Computed values

LAK gives YScH<sub>6</sub>O<sub>6</sub> (space group #174) an electron effective mass of 0.64 m_e.
PBE predicts that Cd2TeSe (space group Cm) has an electron effective mass of 0.05 m_e.
As measured, SrTiO3 (phase not stated) has an electron mass of 4.9 m_e (5.3e+20 carriers per cm³, 4.2 K, density-of-states, all ellipsoids, n-type hydrogen-reduced, magnetic susceptibility). PBE gives SrTiO3 (space group P4mm) (+0.8% biaxial strain in the (001) plane) an electron effective mass of 0.58 m_e.
PBE gives KBiHf2O6 (space group P4/mmm) an electron effective mass of 0.45 m_e.
PBEsol+D3(BJ) predicts that NaLiS2 (space group P63/mmc) has an electron effective mass of 0.85 m_e.
revPBE gives Mg<sub>4</sub>SnSiO<sub>8</sub> (space group #156) (lattice fixed to that of Mg<sub>4</sub>GeSiO<sub>8</sub>) an electron effective mass of 0.43 m_e.
PBEsol predicts that SnGe6SeTe6 (space group Cm) (+4.5% uniaxial strain along [100], other dimensions held) has an electron effective mass of 0.22 m_e.
PBE predicts that ordered In₀.₂₅Ga₀.₂₅Al₀.₅N (space group Pm, no. 6) has an electron effective mass of 0.20 m_e.
PBE+D3(BJ) predicts that the tungsten molybdenum sulfide WMo<sub>3</sub>S<sub>8</sub> (space group #25) (+2% (010) biaxial strain) has an electron effective mass of 0.62 m_e.
PBE gives Li<sub>4</sub>PH (space group #88) an electron effective mass of 0.35 m_e.
PBE predicts that Ge<sub>3</sub>Si<sub>3</sub>N<sub>8</sub> (space group #44) (uniaxial [100] strain of +2.25%, laterally clamped) has an electron effective mass of 0.38 m_e.
r2SCAN predicts that the scandium bismuth aluminum oxide ScBiAl<sub>2</sub>O<sub>6</sub> (space group #146) (+2% (0001) biaxial strain) has an electron effective mass of 0.61 m_e.
PBEsol predicts that the indium gallium aluminum nitride InGa<sub>4</sub>AlN<sub>6</sub> (space group #8) ((010) plane strained biaxially by +2%, remaining dimensions unchanged) has an electron effective mass of 0.14 m_e.
PBEsol predicts that the calcium zinc molybdenum oxide Ca<sub>2</sub>ZnMoO<sub>6</sub> (space group #87) (lattice fixed to that of Sr<sub>2</sub>ZnMoO<sub>6</sub>) has an electron effective mass of 1.97 m_e.
PBE predicts that YBi<sub>2</sub>O<sub>4</sub>Cl (space group #123) (uniaxial [001] strain of +0.75%) has an electron effective mass of 0.28 m_e.
PBE+D3(BJ) gives Mo<sub>4</sub>SSe<sub>7</sub> (space group #8) (uniaxial [010] strain of -0.8%) (remark: doubtful) an electron effective mass of 0.52 m_e.
LDA (VWN) predicts that ZrTeO<sub>4</sub> (space group #65) has an electron effective mass of 0.43 m_e.
TPSS gives BiSb<sub>3</sub>Se<sub>4</sub>Te<sub>2</sub> (space group #6) (-3% (001) biaxial strain) (remark: doubtful: the gap is so narrow that the bands may be inverted) an electron effective mass of 0.17 m_e.
LDA gives Sr2TiMnO6 (space group Fm-3m) (-2.4% biaxial strain in the (001) plane) (remark: doubtful) an electron effective mass of 0.54 m_e.
LDA (VWN) gives Hf3ZrO8 (space group Amm2) (+1.6% uniaxial strain along [100]) an electron effective mass of 0.81 m_e.
PBEsol gives SnGe<sub>2</sub>N<sub>4</sub> (space group #74) (-2% (001) biaxial strain) an electron effective mass of 0.18 m_e.
PBEsol gives Pb2ZrTiO6 (space group Pmm2) (-0.75% biaxial strain in the (001) plane) (remark: doubtful) an electron effective mass of 1.02 m_e.
optB86b-vdW predicts that Pb₄SSeTe₂ (space group Pmm2, orthorhombic) (+1.6% (001) biaxial strain) (remark: doubtful: the result may have an error that comes from the set-up or the analysis) has an electron effective mass of 0.17 m_e.
PBE predicts that the rubidium lithium bismuth oxide RbLiBi<sub>2</sub>O<sub>4</sub> (space group #5) has an electron effective mass of 0.65 m_e.